Simulation summary

crystal & symmetry & theory & result \\
\hline
HoCd & #221 & r2SCAN meta-GGA & states at the Fermi level per eV per atom of its element (Ho 5d) 1.29; states at the Fermi level per eV per atom of its element (Cd 4d) 0.024 \\
SrPdGa & #62 & r2SCAN meta-GGA & states at the Fermi level per eV per atom of its element (Sr 4d) 0.46; states at the Fermi level per eV per atom of its element (Pd 4d) 0.23; states at the Fermi level per eV per atom of its element (Ga 4s) 0.035; states at the Fermi level per eV per atom of its element (Ga 4p) 0.91 \\
Fe8Si & #139 & r2SCAN meta-GGA & states at the Fermi level per eV per atom of its element (Fe 3d) 0.53; states at the Fermi level per eV per atom of its element (Si 3p) 0.28 \\
IrCu2Ga8 & #12 & r2SCAN meta-GGA & states at the Fermi level per eV per atom of its element (Ir 5d) 0.28; states at the Fermi level per eV per atom of its element (Cu 3d) 0.12; states at the Fermi level per eV per atom of its element (Ga 4s) 0.066; states at the Fermi level per eV per atom of its element (Ga 4p) 0.23 \\